Relaxed structures from a DFT study of the aqueous cleavage of the Ge-N bond of GeF3-NH2 (a cluster model of the oxidised surface of a nitride of Ge) by HCl; 3 further explicit waters, its parts already together

They can include metastable forms and fragments. Learned potentials proposed many of the starting structures.

The reactants' complex (1 Cl, 3 F, 1 Ge, 9 H, 1 N and 3 O atoms, singlet), relaxed in B3LYP-D4 in a continuum of water:
18
pbc="F F F"
F 1.729 1.647 1.143
Ge 0.13 2.19 0.725
F 0.172 3.9 1.048
F 0.034 2.081 -1.003
N -1.131 1.169 1.516
Cl 1.687 -1.248 -2.8
O -1.251 -1.344 -1.867
O 1.864 -1.297 0.282
O -0.661 -1.375 0.608
H -2.075 1.475 1.254
H -1.05 1.201 2.539
H -1.672 -2.155 -2.193
H -0.979 -1.39 -0.379
H -0.34 -1.338 -2.268
H 1.906 -1.254 -0.711
H 2.166 -0.425 0.587
H 0.376 -1.371 0.542
H -0.907 -0.468 0.98

The products' complex (1 Cl, 3 F, 1 Ge, 9 H, 1 N and 3 O atoms, singlet), relaxed in B3LYP-D4 in a continuum of water:
18
pbc="F F F"
F 0.457 0.33 1.834
Ge -1.094 1.121 1.467
F -1.794 0.387 2.987
F -0.3 1.768 -0.069
N 2.185 0.607 -0.64
Cl -1.374 3.152 2.222
O -2.304 0.298 0.433
O -1.347 -1.521 -1.431
O 1.293 -2.009 -0.929
H 2.839 0.724 0.141
H 1.325 1.157 -0.454
H 0.325 -1.868 -1.092
H 1.339 -2.528 -0.111
H -1.691 -0.847 -0.799
H -2.949 -0.176 0.984
H -1.454 -1.121 -2.307
H 2.631 0.933 -1.504
H 1.916 -0.408 -0.732

An intermediate (1 Cl, 3 F, 1 Ge, 9 H, 1 N and 3 O atoms, singlet), relaxed in B3LYP-D4 in a continuum of water:
18
pbc="F F F"
F 1.427 1.082 0.208
Ge 0.825 -0.553 0.766
F 0.819 0.008 2.495
F 0.532 -1.069 -0.948
N 0.014 -2.295 1.379
Cl 2.908 -1.414 0.863
O 0.648 2.116 -2.205
O -1.038 0.158 0.701
O -1.817 1.28 -1.457
H 0.357 -2.561 2.309
H 0.238 -3.059 0.733
H 1.043 1.81 -1.362
H -2.159 0.64 -2.1
H 0.771 3.078 -2.21
H -1.357 0.593 -0.18
H -1.229 0.782 1.422
H -0.973 1.629 -1.848
H -1.008 -2.225 1.434

An intermediate (1 Cl, 3 F, 1 Ge, 9 H, 1 N and 3 O atoms, singlet), relaxed in B3LYP-D4 in a continuum of water:
18
pbc="F F F"
F 0.358 -1.614 1.057
Ge 0.016 -0.016 1.798
F 1.709 0.493 1.202
F -1.62 -0.677 2.292
N -0.756 1.297 0.742
Cl 0.657 0.196 3.879
O 2.061 0.411 -1.509
O -1.026 -2.091 -1.338
O -0.513 0.42 -1.715
H -0.206 2.16 0.748
H -1.711 1.513 1.037
H -0.632 -2.146 -0.445
H 2.078 0.477 -0.528
H 2.515 1.205 -1.832
H -1.966 -2.302 -1.217
H -0.775 -0.564 -1.655
H 0.509 0.431 -1.767
H -0.699 0.807 -0.749

An intermediate (1 Cl, 3 F, 1 Ge, 9 H, 1 N and 3 O atoms, singlet), relaxed in B3LYP-D4 in a continuum of water:
18
pbc="F F F"
F 2.453 0.437 2.792
Ge 1.546 -0.091 1.371
F 2.127 -1.792 1.63
F 0.856 1.608 1.233
N -0.261 -0.743 1.586
Cl 2.463 0.045 -0.589
O -0.976 -1.939 -0.779
O -0.882 2.304 -0.8
O -0.89 0.154 -2.506
H -0.315 -1.432 2.347
H -0.925 0.015 1.785
H -0.241 2.124 -0.082
H -0.894 0.957 -1.927
H -0.282 -2.562 -1.047
H -0.575 3.126 -1.211
H -0.944 -1.208 -1.452
H -0.565 -1.228 0.689
H -1.696 0.223 -3.04

An intermediate (1 Cl, 3 F, 1 Ge, 9 H, 1 N and 3 O atoms, singlet), relaxed in B3LYP-D4 in a continuum of water:
18
pbc="F F F"
F -0.416 -2.705 0.871
Ge 0.269 -1.234 0.016
F -0.729 -0.153 1.196
F 1.107 0.332 -0.589
N 1.705 -1.224 1.447
Cl 1.626 -2.526 -1.33
O -0.324 2.366 -1.449
O -1.966 1.862 0.304
O -1.093 -1.09 -1.192
H 1.942 -2.176 1.743
H 1.384 -0.711 2.275
H -1.289 2.158 -0.501
H -0.678 2.21 -2.34
H 0.288 1.608 -1.26
H -1.524 1.054 0.728
H -1.997 2.571 0.971
H -0.866 -1.569 -2.004
H 2.562 -0.772 1.114

An intermediate (1 Cl, 3 F, 1 Ge, 9 H, 1 N and 3 O atoms, singlet), relaxed in B3LYP-D4 in a continuum of water:
18
pbc="F F F"
F -0.348 -0.419 1.732
Ge 1.094 -0.875 0.806
F 1.806 -2.377 1.39
F 2.14 0.132 1.869
N 1.476 0.011 -0.754
Cl -2.46 -0.957 -1.776
O -1.371 2.153 1.068
O -0.115 -2.104 -0.268
O -0.705 1.424 -1.293
H 1.582 -0.627 -1.548
H 2.324 0.577 -0.666
H -1.361 0.683 -1.513
H -1.072 1.367 1.564
H -0.848 2.891 1.419
H -0.433 -2.889 0.213
H -0.917 -1.715 -0.75
H 0.197 0.933 -1.122
H -0.989 1.792 -0.371

An intermediate (1 Cl, 3 F, 1 Ge, 9 H, 1 N and 3 O atoms, singlet), relaxed in B3LYP-D4 in a continuum of water:
18
pbc="F F F"
F -2.41 0.41 -0.426
Ge -0.896 1.377 -0.324
F -1.84 2.863 -0.363
F 0.616 2.345 -0.185
N -0.222 0.514 -1.919
Cl 1.32 -2.115 -0.945
O -0.459 0.505 1.242
O 1.977 -0.098 1.402
O -1.034 -1.942 1.171
H 0.433 1.115 -2.435
H 1.961 -0.746 0.656
H -0.982 0.239 -2.555
H 2.614 0.586 1.138
H 0.577 0.394 1.374
H -0.317 -2.188 0.535
H -0.812 -0.486 1.287
H 0.297 -0.364 -1.647
H -0.822 -2.409 1.995
